Computed values

r2SCAN predicts that CaBe2Ge2-type Pd2SrSb2 has a worst-axis ρ0λ of 43.8 ×10⁻¹⁶ Ω m².
r2SCAN gives orthorhombic Ga9Zn2Y3 (space group Immm) a worst-axis ρ0λ of 23.3 ×10⁻¹⁶ Ω m².
r2SCAN predicts that monoclinic PtRu2La4 (space group Cc) has a worst-axis ρ0λ of 54.5 ×10⁻¹⁶ Ω m².
r2SCAN predicts that Ti2MnRh (space group P4/mmm) has a worst-axis ρ0λ of 40.1 ×10⁻¹⁶ Ω m².